Calculated properties

With r2SCAN ΔSCF on r2SCAN+rVV10 geometries, we obtain for a C atom (bonded to 2 C and N) of intact adsorbed aniline on amorphous SiO2 after drying, with 1.4 free OH/nm² and exposed, strained Si centers (surface concentration Γ = 0.69 nm⁻²) (remark: its lab check passed, but had no case like this; one small patch, and a learned potential made the glass; the surface is metastable, as it has a lower form) a core-level C 1s binding energy (from the vacuum level of the adsorbate-free surface, calibrated to one measured line) of 292.13 eV.
With PBEsol ΔSCF on r2SCAN+rVV10 geometries, we obtain for a C atom (bonded to 2 H, C and Ga; one of 3 alike) of intact adsorbed GaEt3 on Ru(0001) slab with an ordered (2×2) overlayer of O adatoms in threefold hcp positions (¼ monolayer) (surface concentration Γ = 0.99 nm⁻²) (remark: its lab check passed, but had no case like this; at best metastable, as a reacted form is lower) a core-level C 1s binding energy (from the Fermi level, calibrated to one measured line) of 283.27 eV.